Simulation summary

| formula | case | method | remark | C_Q (e²qQ/h) of ¹⁷O [MHz] |
|---|---|---|---|---|
| low-density a-InGaZnO4 (ρ = 5.24 g/cm³) | O atom (bonded to 1 In, 1 Ga and 1 Zn; 1.90 Å from the defect) at interstitial H (charge -1; as a hydroxyl; nearest metals Zn at 2.4 Å, Zn at 2.5 Å, Zn at 2.6 Å, In at 3.1 Å and Ga at 3.3 Å) | HSE06 on r²SCAN geometries | such values missed their lab check; a learned potential made the glass; metals trap two of the electrons, and in HSE06 such forms are almost never as stable as charge +1; includes a lasting rearrangement of the glass | -3.71 |